Simulation summary

formula & case & method & remark & result \\
\hline
OH-terminated a-SiO$_2$, 4.1 OH/nm² & etch step (*O)3SiF + HF(g) → (*O)2SiF2 + *OH (HF breaking the Si-O back bond), initial bond lengths at one Si site: Si–F 1.59 Å, Si–O 1.60, 1.63, 1.63 Å, cell area 1.45 nm² & transition-state theory on rev-vdW-DF2//r2SCAN+rVV10 & r2SCAN+rVV10 missed its lab check on barriers; one patch of a glass that a learned potential made; one site of one small amorphous model; the reference surface relaxed to a lower form; the surface is metastable, as it has a lower form & log10 of the rate of passing over the activation barrier in s⁻¹ per available site, gas reactant at 1 Torr, 25 °C -7.0; log10 of the rate of passing over the activation barrier in s⁻¹ per available site, gas reactant at 1 Torr, 250 °C -2.9; log10 of the rate of passing over the activation barrier in s⁻¹ per available site, gas reactant at 1 Torr, 600 °C -0.6; lg(k/s⁻¹) at 25 °C, reactant already adsorbed -6.1; lg(k/s⁻¹) at 250 °C, reactant already adsorbed 1.8; lg(k/s⁻¹) at 600 °C, reactant already adsorbed 5.9 \\
Si(001)-(2×1) with all other surface sites capped by H & reaction AsH3(g) → AsH2* + H* (dissociative adsorption) at the two atoms of one dimer (bare Si and bare Si), surface cell area 2.36 nm² & transition-state theory on rev-vdW-DF2//r2SCAN+rVV10 & r2SCAN+rVV10 missed its lab check on barriers & log10 of the gas-surface reaction rate in s⁻¹ per free site at a reactant gas pressure of 1 Torr and 400 °C 3.9; log10 of the gas-surface reaction rate in s⁻¹ per free site at a reactant gas pressure of 1 Torr and 600 °C 3.6; log10 of the gas-surface reaction rate in s⁻¹ per free site at a reactant gas pressure of 1 Torr and 800 °C 3.5; log10 of the gas-surface reaction rate in s⁻¹ per free site at a reactant gas pressure of 1 Torr and 1000 °C 3.4; common logarithm of the rate constant in s⁻¹ for the adsorbed reactant to cross the barrier at 400 °C 9.7; common logarithm of the rate constant in s⁻¹ for the adsorbed reactant to cross the barrier at 600 °C 10.3 \\